| Compound | Symmetry | Case | Theory | Computed smallest direct gap [eV] | lab value |
|---|---|---|---|---|---|
| PbZnO$_{2}$ | P4/nmm | +1% isotropic strain within the (001) plane | DFT-LDA | 0.945 | - |
| spinel Li$_{2}$MoO$_{4}$ | - | - | HSE06@PBE | 5.824 | - |
| NaCl-type BaS | - | at a pressure of 3 GPa | GW (G₀W₀@LDA) | 3.611 | BaS (NaCl structure, Fm-3m) at ambient pressure: smallest direct gap = 3.94 eV (2 K, at X) |
| rocksalt NaI | - | +1.2% isotropic strain within the (001) plane | GLLB-SC | 6.711 | unstrained NaI (rock salt, Fm-3m): band gap = 5.9 eV (mostly low-temperature values) |
| In$_{2}$Al$_{3}$NP$_{4}$ | Cm | +1% isotropic strain within the (010) plane | GGA-PBEsol | 0.548 | - |
| O6 Pb2 S1 Se1 | #6 | (010) biaxial strain, ε$_∥$ = +2%, ε$_⊥$ = 0 | HSE06@PBE | 4.082 | - |
| cinnabar-type HgO | - | - | GW (G₀W₀@PBE) | 2.297 | - |
| GaAlSb2 | P3m1 | - | PBE0 | 1.258 | - |